{"formula": "NbSiC₂", "sg": "Pm", "xc": "DFT-LDA", "mean distance between the niobium site and the 4 closest atoms [Å]": 2.068}
{"formula": "Zr₆NbGeO₁₆", "sg": "C2", "xc": "GGA-PBE", "mean distance between the niobium site and the 4 closest atoms [Å]": 1.958}
{"formula": "Pb₃Nb₂O₈", "sg": "C2", "xc": "r²SCAN", "mean distance between the niobium site and the 4 closest atoms [Å]": 1.859}
{"formula": "NbTi₅C₂N₂", "sg": "C2", "xc": "r²SCAN", "mean distance between the niobium site and the 4 closest atoms [Å]": 2.162}